Simulation summary

tetragonal Mn₂ZnAl (space group P4/mmm), +1.5% shear, axes [110] and [001]
functional: DFT-PBE
density of electronic states g(E) within roughly 0.2 eV on either side of the Fermi level: 0.691 states/eV per atom
average Fermi velocity: 3.741 10⁵ m/s
spin polarisation near the Fermi level: -47.71 %
max. atomic spin moment ms: 2.536 μB

CuTa (space group Cmcm)
functional: DFT-PBEsol
density of electronic states g(E) within roughly 0.2 eV on either side of the Fermi level: 0.708 states/eV per atom

trigonal CoAg (space group P3m1)
functional: DFT-PBE
density of electronic states g(E) within roughly 0.2 eV on either side of the Fermi level: 0.548 states/eV per atom
average Fermi velocity: 4.906 10⁵ m/s
spin polarisation near the Fermi level: -47.30 %
max. atomic spin moment ms: 1.783 μB

C40 NbSi2 (space group P6422), -2.4% biaxial strain in the (0001) plane
functional: DFT (r2SCAN)
density of electronic states g(E) within roughly 0.2 eV on either side of the Fermi level: 0.391 states/eV per atom
strain energy Es: 24.26 meV/atom
average in-plane stress (tensile positive): -11.31 GPa

monoclinic ordered NiGe₀.₂₅Si₀.₇₅ (space group Pm), +1% [010] uniaxial strain
functional: DFT (r2SCAN)
density of electronic states g(E) within roughly 0.2 eV on either side of the Fermi level: 0.251 states/eV per atom

cubic dinickel phosphide (Ni₂P) (space group Fm3̄m)
functional: PW91
density of electronic states g(E) within roughly 0.2 eV on either side of the Fermi level: 0.796 states/eV per atom
average Fermi velocity: 4.610 10⁵ m/s

rhombohedral SrFe₂HfO₆ (space group R32)
functional: DFT-PBEsol
density of electronic states g(E) within roughly 0.2 eV on either side of the Fermi level: 0.414 states/eV per atom
spin polarisation near the Fermi level: -77.33 %
max. atomic spin moment ms: 2.606 μB

RuB2 (space group Pmmn), -0.8% uniaxial strain along [100]
functional: DFT-PBEsol
density of electronic states g(E) within roughly 0.2 eV on either side of the Fermi level: 0.203 states/eV per atom
strain energy Es: 0.662 meV/atom
uniaxial stress σ (positive in tension): -3.205 GPa

hexagonal gallium monoselenide (GaSe) (space group P6₃/mmc), initialized in the wurtzite phase
functional: PBE+D3(BJ)
density of electronic states g(E) within roughly 0.2 eV on either side of the Fermi level: 0.375 states/eV per atom
E − E(R3m): 259.1 meV/atom

Sr2MnCoO6 (space group P4/mmm)
functional: LAK
density of electronic states g(E) within roughly 0.2 eV on either side of the Fermi level: 0.367 states/eV per atom
spin polarisation near the Fermi level: -57.57 %
max. atomic spin moment ms: 2.766 μB

cubic BaGd (space group Pm3̄m), +2% biaxial strain in (001), no Poisson relaxation
functional: DFT (LDA)
remark: doubtful
density of electronic states g(E) within roughly 0.2 eV on either side of the Fermi level: 3.613 states/eV per atom
spin polarisation near the Fermi level: -50.75 %

Ni2Cu3 (space group C2/m), -1% biaxial strain in the (001) plane
functional: revPBE
remark: doubtful
density of electronic states g(E) within roughly 0.2 eV on either side of the Fermi level: 0.752 states/eV per atom

rhombohedral Ga₂SeTe₂ (space group R3m)
functional: SCAN
density of electronic states g(E) within roughly 0.2 eV on either side of the Fermi level: 0.390 states/eV per atom

monoclinic La₂Ir₂Ga₃Sb₃ (space group Cm), (001) biaxial strain, ε = -1%
functional: rSCAN
density of electronic states g(E) within roughly 0.2 eV on either side of the Fermi level: 0.333 states/eV per atom

rhombohedral TiNiSi₄ (space group R3̄m), -1% [112̄0] uniaxial strain
functional: DFT (LDA)
density of electronic states g(E) within roughly 0.2 eV on either side of the Fermi level: 0.335 states/eV per atom
strain energy Es: 0.697 meV/atom
uniaxial stress σ (positive in tension): -1.601 GPa

orthorhombic NbRuO₄ (space group Cmmm)
functional: TPSS
density of electronic states g(E) within roughly 0.2 eV on either side of the Fermi level: 0.638 states/eV per atom

trigonal InAuPdSn (space group P3m1)
functional: DFT-PBEsol
density of electronic states g(E) within roughly 0.2 eV on either side of the Fermi level: 0.492 states/eV per atom
average Fermi velocity: 8.113 10⁵ m/s
direction-averaged Drude plasma frequency: 7.139 eV
free-carrier plasma energy in the ab plane: 7.781 eV
c-axis Drude plasma frequency: 5.640 eV
⟨ρλ⟩ (orientational average): 9.449 10⁻¹⁶ Ω m²

orthorhombic MnFeCoPd (space group Amm2), (001) biaxial strain, ε = -1.5%
functional: DFT-PBE
density of electronic states g(E) within roughly 0.2 eV on either side of the Fermi level: 0.849 states/eV per atom
spin polarisation near the Fermi level: -60.44 %
max. atomic spin moment ms: 3.545 μB
strain energy Es: 5.773 meV/atom
average in-plane stress (tensile positive): -4.655 GPa

monoclinic BaHfGe₂Cl (space group Cc), +2.4% [100] uniaxial strain
functional: DFT-PBEsol
density of electronic states g(E) within roughly 0.2 eV on either side of the Fermi level: 0.370 states/eV per atom
strain energy Es: 2.061 meV/atom
uniaxial stress σ (positive in tension): 1.228 GPa

CeRuPO (space group P4/nmm), at 20 GPa
functional: r²SCAN+rVV10
remark: doubtful: the average over energy may be far from the value at the Fermi level itself, and can even change the other way
density of electronic states g(E) within roughly 0.2 eV on either side of the Fermi level: 0.424 states/eV per atom
spin polarisation near the Fermi level: 43.83 %

cubic Au₃Cd (space group Fm3̄m)
functional: TPSS
density of electronic states g(E) within roughly 0.2 eV on either side of the Fermi level: 0.278 states/eV per atom
average Fermi velocity: 13.97 10⁵ m/s

tetragonal MoWO₅ (space group I4mm), at a pressure of 20 GPa
functional: DFT-PBEsol
density of electronic states g(E) within roughly 0.2 eV on either side of the Fermi level: 0.470 states/eV per atom

W3Mo3B2P2 (space group Amm2), -1% biaxial strain in the (001) plane
functional: DFT-PBE
density of electronic states g(E) within roughly 0.2 eV on either side of the Fermi level: 0.545 states/eV per atom
strain energy Es: 3.476 meV/atom
average in-plane stress (tensile positive): -4.266 GPa

MoReS4 (space group P-6m2)
functional: rev-vdW-DF2
density of electronic states g(E) within roughly 0.2 eV on either side of the Fermi level: 0.570 states/eV per atom
spin polarisation near the Fermi level: 11.63 %
max. atomic spin moment ms: 0.314 μB

dhcp lanthanum metal, initialized in the P63/mmc phase
functional: DFT-PBE
density of electronic states g(E) within roughly 0.2 eV on either side of the Fermi level: 1.675 states/eV per atom

monoclinic ordered HgSe₀.₅Te₀.₅ (space group C2/m)
functional: DFT-PBEsol
density of electronic states g(E) within roughly 0.2 eV on either side of the Fermi level: 0.419 states/eV per atom

cubic TaW₃ (space group Pm3̄n), (110) biaxial strain, ε = +1%
functional: DFT-PBEsol
density of electronic states g(E) within roughly 0.2 eV on either side of the Fermi level: 0.668 states/eV per atom
strain energy Es: 3.997 meV/atom
average in-plane stress (tensile positive): 3.977 GPa

Cu3Au-type Pt₃Mn
functional: DFT-PBE
density of electronic states g(E) within roughly 0.2 eV on either side of the Fermi level: 0.827 states/eV per atom
average Fermi velocity: 3.834 10⁵ m/s
spin polarisation near the Fermi level: 23.06 %
max. atomic spin moment ms: 3.682 μB
measured: ordered moment = 3.6 μB (Cu3Au type, for Mn, 77 K, neutron diffraction and magnetization)

orthorhombic In₂GaTe₂Se (space group Immm), +3% [010] uniaxial strain, lateral dimensions fixed
functional: DFT (r2SCAN)
density of electronic states g(E) within roughly 0.2 eV on either side of the Fermi level: 0.347 states/eV per atom
strain energy Es: 5.088 meV/atom
uniaxial stress σ (positive in tension): 1.892 GPa

trigonal hafnium(IV) telluride (HfTe₂) (space group P3̄m1)
functional: PBE+D3(BJ)
density of electronic states g(E) within roughly 0.2 eV on either side of the Fermi level: 0.297 states/eV per atom
average Fermi velocity: 5.127 10⁵ m/s

rhombohedral Ge₂C₃ (space group R3m), (0001) biaxial strain, ε = -3%
functional: DFT (r2SCAN)
remark: doubtful
density of electronic states g(E) within roughly 0.2 eV on either side of the Fermi level: 0.141 states/eV per atom

niobium(IV) selenide (NbSe₂), nanosheet, +2.4% in-plane uniaxial strain perpendicular to the shortest lattice vector
functional: rSCAN
density of electronic states g(E) within roughly 0.2 eV on either side of the Fermi level: 0.869 states/eV per atom